hybrid DFT (HSE06) predicts that InScBi [P4/nmm, tetragonal] (cell parameters taken from MgScBi) has a D(E) averaged from about 0.2 eV below to about 0.2 eV above E$_{F}$ of 0.559 states/eV per atom. hybrid DFT (HSE06) gives AgSn$_{2}$Te$_{3}$ [Immm, orthorhombic] a D(E) averaged from about 0.2 eV below to about 0.2 eV above E$_{F}$ of 0.318 states/eV per atom. DFT (LDA) predicts that Cu2NiSn [R3m] (at 10 GPa) has a D(E) averaged from about 0.2 eV below to about 0.2 eV above E$_{F}$ of 0.395 states/eV per atom. DFT-PBEsol predicts that In$_{3}$Sb$_{2}$As [I4/mmm, tetragonal] (-0.8% [110] uniaxial strain) has a D(E) averaged from about 0.2 eV below to about 0.2 eV above E$_{F}$ of 0.543 states/eV per atom, a strain energy E$_{s}$ of 0.721 meV atom⁻¹ and a stress along the uniaxial loading direction (positive for tension) of -0.975 GPa.